crystal & symmetry & case & method & remark & result \\
\hline
otherwise chlorine-terminated Ge(001) 2x1 surface & - & reaction F* + H* → HF(g) (recombinative desorption) at the two atoms of one dimer (Ge-F and Ge-H), A = 2.56 nm² per surface cell & HSE06-D3(BJ)//r2SCAN+rVV10 with a ωB97M-V cluster correction & r2SCAN+rVV10 missed its lab check on barriers & forward reaction barrier, Ea,fwd 1.90 eV; barrier for the back reaction of the adsorbed products 0.93 eV \\
purple plague & Fm-3m, No. 225 & Cd_Al defect, chemical potentials bounded by the elemental phases or spontaneous vacancy formation, competing compounds not considered & PBEsol on r2SCAN geometries & not checked against measurements & defect formation energy of dissolved Cd, Au-rich chemical potentials, bulk Cd reference 0.05 eV; defect formation energy of dissolved Cd, Al-rich chemical potentials, bulk Cd reference 0.73 eV \\
wet-chemical oxidation of the Ge–Ge bond in the germanium model Ge(GeH3)(OH)2-GeH3 with aqueous Br2 as the oxidant & - & 3 additional explicit water molecules, 1 M etchant, single-step oxidation & ωB97M-V/SMD//B3LYP-D4 & this method missed its lab check; ωB97M-V's barriers for Ge and SiGe are far above those from measured etch rates & gas-phase electronic component of the free-energy barrier at 25 °C -10.3 kJ mol⁻¹; implicit solvation contribution to the free energy barrier at 25 °C 31.1 kJ mol⁻¹; ZPE correction to the activation free energy at 25 °C 6.2 kJ mol⁻¹; ΔH_therm contribution to ΔG‡(25 °C) -0.1 kJ mol⁻¹; entropy term (-TΔS) of the free energy barrier at 25 °C 57.2 kJ mol⁻¹ \\
AlN in the zinc blende structure with hafnium occupying 2.08% of the cation sites and carbon 2.08% of the anion sites & - & cell and ions relaxed to zero stress, single Al47HfCN47 SQS cell & HSE06 on r2SCAN+rVV10 geometries & this method missed its lab check & calculated energy band gap (counting any defect levels) 3.73 eV \\